Calculated properties

| Compound | Symmetry | System | Functional | Result |
|---|---|---|---|---|
| MoLi48O22N | Pm, #6 | - | r²SCAN | calculated band gap 2.01 eV |
| Y6Ir2O (yttrium iridium oxide) | P2_1/c, #14 | - | r²SCAN | calculated band gap 0.00 eV |
| PbLa2S4 (lead lanthanum sulfide) | I-42d, #122 | (112) facet | r²SCAN | γ_surf 0.57 J/m² |
| mercury titanate | P2_1/c, #14 | - | HSE06 | calculated minimum direct band gap 3.99 eV; calculated SOC-corrected band gap 3.96 eV |
| ZrPdAu | Pnma | (001) surface | the study of adsorption in HSE06+D4 (starting from r²SCAN's structures) | E_ads(H) from HSE06+D4 -0.72 eV; OH adsorption energy (HSE06+D4) -1.24 eV; E_ads(H) − E_ads(OH) (HSE06+D4) 0.53 eV |
| MgB2C | Cmcm, #63 | - | r²SCAN | atomic volume 9.5 Å3/atom |
| B20 RhSi | P213 | - | r²SCAN | calculated band gap 0.00 eV |
| LiMg2AlF8 (lithium magnesium aluminum fluoride) | P-42_1m, #113 | (104) facet | r²SCAN | γ_surf 0.78 J/m² |